Crystal, Symmetry, Theory, Result
monoclinic TlSr2NbO6, P21/c, r2SCAN meta-GGA, distance to the next valence band 0.00 eV
La4GeBiN, Cmcm, r2SCAN+rVV10, quadrupole coupling size (Bi) 110 MHz; highest NQR line (Bi) 18.3 MHz; field gradient Vzz (N) 2.76 ×10²¹ V/m²; field gradient's asymmetry (N) 0.13; quadrupole coupling size (N) 1.36 MHz; highest NQR line (N) 1.07 MHz
Pb6Se5, C2/m, r2SCAN+rVV10, elastic constant (C44) 37.8 GPa; elastic constant (C55) 38.6 GPa; elastic constant (C66) 17.4 GPa; elastic constant (C15) -23.0 GPa; elastic constant (C25) 22.8 GPa; elastic constant (C35) -0.1 GPa
triclinic CsCrSn2Br8, P-1, r2SCAN+U+rVV10, electron mass (along c) 0.99 m_e
hexagonal ScZrGe, P-62m, r2SCAN meta-GGA, calculated band gap 0.00 eV
SrAg2Sb2, P4/nmm, r2SCAN+rVV10, elastic constant (C11) 82.2 GPa; elastic constant (C12) 53.5 GPa; elastic constant (C13) 46.4 GPa; elastic constant (C33) 98.4 GPa; elastic constant (C44) 20.6 GPa; elastic constant (C66) 20.5 GPa
monoclinic K2PuSnTe4, P2/m, r2SCAN+rVV10, nearest neighbours (Pu–Te) 3.11 Å; nearest neighbours (Sn–Te) 3.11 Å; nearest neighbours (K–Te) 3.50 Å
RbNp3O9, Pm, r2SCAN meta-GGA, magnetisation 0.10 T
monoclinic Sc2Cu4Zn3, C2/m, r2SCAN meta-GGA, wavelength (dip in reflectance) 440 nm; reflectance (dip in reflectance) 38 %
hexagonal NbFeB4, P6/mmm, r2SCAN meta-GGA, permittivity at 633 nm (ε1) 4.1; permittivity at 633 nm (ε2) 29
orthorhombic KV2SbO8, Pnma, r2SCAN meta-GGA, elastic constant (C44) 10.2 GPa; elastic constant (C55) 38.7 GPa; elastic constant (C66) 33.4 GPa
trigonal NpPtPH, P3m1, r2SCAN meta-GGA, magnetisation 0.73 T; spin polarisation at Fermi level 43 %